At the HSE06 hybrid DFT level, orthorhombic LaAsS in Pnma, no. 62 shows a calculated band-gap energy of 0.00 eV.
At the HSE06 hybrid DFT level, orthorhombic Ba₄Bi₄Se₁₁ in Pnnm, no. 58 shows a calculated band-gap energy of 1.26 eV.
According to r2SCAN+rVV10, LaAuTl2 in Cmcm has a calculated band-gap energy of 0.00 eV.
According to r2SCAN0, cubic YHf₇O₁₆ in Fm3̄m, no. 225 has a calculated band-gap energy of 0.00 eV.